Computed values

At the vdW-DF-C09 level, substitutional Sr on the Ca site (Sr<sub>Ca</sub>) (next to 10 Ag and 8 Zn) in Ca<sub>2</sub>Ag<sub>5</sub>Zn<sub>5</sub> [Pmmm, #47] (1 in 4) (remark: doubtful: it includes the strain energy of another functional's geometry) shows a substitution energy E<sub>sub</sub> of 0.02 eV. According to vdW-DF2, S substituting for Se in AgCu8Se6 [R-3] (1 in 12) (remark: doubtful: it includes the strain energy of another functional's geometry) has a substitution energy E<sub>sub</sub> of -0.30 eV.